DFT results

| Formula | Symmetry | Theory | Result |
|---|---|---|---|
| Hf6PtAs2 | P-62m, hexagonal | r²SCAN | unscreened plasma energy of free electrons 3.59 eV; least unscreened plasma energy over polarisations 2.05 eV; lowest plasmon 19.02 eV; sunlight absorbed by an opaque piece 44 %; daylight through a 10 nm film 21 %; width of hyperbolic range 0.00 eV |
| Zr2TiNi2 | Immm | r²SCAN | unscreened plasma energy of free electrons 3.65 eV; least unscreened plasma energy over polarisations 3.34 eV; lowest plasmon 15.76 eV; plasmonic quality −ε1/ε2 at 633 nm 0.41; sunlight absorbed by an opaque piece 37 %; daylight through a 10 nm film 25 % |
| ScAgSn | P6_3mc, hexagonal | r²SCAN | unscreened plasma energy of free electrons 1.83 eV; least unscreened plasma energy over polarisations 1.32 eV; lowest plasmon 12.77 eV; sunlight absorbed by an opaque piece 49 %; daylight through a 10 nm film 22 %; width of hyperbolic range 0.00 eV |
| Zr3NiPt2Zn2Al | Amm2, orthorhombic | r²SCAN | unscreened plasma energy of free electrons 3.44 eV; least unscreened plasma energy over polarisations 1.93 eV; lowest plasmon 14.66 eV; plasmonic quality −ε1/ε2 at 633 nm 0.04; sunlight absorbed by an opaque piece 42 %; daylight through a 10 nm film 19 % |